DFT results

According to DFT-PBEsol, the bcc Au(1 1 0) surface (6.9 Å film) has an average nearest-neighbour interatomic distance of 2.806 angstrom, an extent of the slab's atomic coordinates along the surface normal of 4.581 angstrom and a shortest interatomic distance of 2.806 angstrom.
According to DFT-PBEsol, CdBaAs₂O₇ in P1̄ has an average volume per atom of 15 Å^3/atom.
At the DFT-PBE level, neutral O at an interstitial site in GeSi₂C₂Sn in P3m1 (24-atom cell) shows a largest host-atom relaxation distance of 0.458 angstrom.
According to PET-OMat-S (machine-learned potential), Pt₃Si₂ in Cmcm has a heat of formation of -0.7 eV per atom.
According to DFT-PBE, neutral H at an interstitial site in Al₆P₅As in Pmm2 (24-atom cell, from the pure elements) has a formation energy of 1.9 eV.
At the DFT-r2SCAN level, the orthorhombic BaI₂(0 0 1) surface in Pnma (5.3 Å film) (remark: doubtful: it includes the strain energy of another functional's geometry) shows a surface energy per unit area of 0.1 J m-2.
At the DFT-PBEsol level, the Al₂NiNb(1 0 0) surface in I4̄m2 (5.7 Å film) shows a surface energy per unit area of 2.1 J m-2.
At the PET-OMAD-S+D3(BJ) (machine-learned potential) level, the wurtzite CdS(101̄0) surface in P6₃mc (7.2 Å film) shows a surface energy per unit area of 0.6 J m-2.
At the MACE-MPA-0 (machine-learned potential) level, RbCsO₆Cl₂ in R3m shows a heat of formation of -0.9 eV per atom.
According to DFT (LDA), V₂NbHfO₈ in Pmmm has a total magnetic moment per atom of 0.2 μB per atom.
At the PET-OMat-S (machine-learned potential) level, a neutral C vacancy in Ge₃C in P3m1 (36-atom cell, Ge-rich) shows a formation energy of -0.4 eV.
According to WC, a (0001)-oriented film of AgAu₂ (about 14 Å thick ({111} on the underlying cubic axes), with Pd for the outermost Au) has a calculated bandgap energy of 0.0 eV.
At the DFT-PBEsol level, a neutral Si vacancy (site 2 of 3) in SiSn in P3m1 (24-atom cell) shows a total magnetic moment per cell of 0.008 μ_B and a max. atomic spin moment m_s of 0.001 μ_B.
At the DFT-PBEsol level, ZnHgO₂ in C2 shows a density ρ of 8.602 g/cm^3, an average nearest-neighbour interatomic distance of 2.045 angstrom and a mean interatomic distance between mercury and its 4 nearest neighbouring atoms of 2.267 angstrom.
According to revPBE+D3(BJ), the rhombohedral GaLaO₃(112̄0) surface (11.2 Å film) has an ionization energy of 6.0 eV.
According to DFT-r2SCAN, the rutile GeO₂(1 0 0) surface (11.1 Å film) has an electron affinity χ of 6.2 eV.